Calculations on monoclinic Sc₂AlN₃ (C2/m, #12) (C2/m atomic arrangement with 44% mixed pairs) with RPBE (remark: doubtful: it includes the strain energy of another functional's geometry) yield a formation enthalpy of -1.65 eV/atom.
Calculations on monoclinic LaScNb₂O₈ (C2, #5) with r2SCAN (remark: doubtful: it includes the strain energy of another functional's geometry) yield a formation enthalpy of -3.32 eV/atom.
With PBE+U, we obtain for orthorhombic Li₄AgFeO₄ (Aea2, #41) a formation enthalpy of -1.72 eV/atom.
With LDA, we obtain for tetragonal Ti₂TaAg₃ (P4/mmm, #123) a formation enthalpy of 0.11 eV/atom.
With PET-MAD-S 1.6 (machine-learned potential), we obtain for orthorhombic MgZnCu (Imma, #74) a formation enthalpy of -0.23 eV/atom.
Calculations on W3TaO8 (P2/m) with PBE yield a formation enthalpy of -2.00 eV/atom.
Calculations on Ta2WMoSi8 (Cmm2) with PET-OMAD-S (machine-learned potential) yield a formation enthalpy of -0.50 eV/atom.
Calculations on hexagonal WSi (P-6m2, #187) with PET-OMat-S (machine-learned potential) yield a formation enthalpy of -0.06 eV/atom.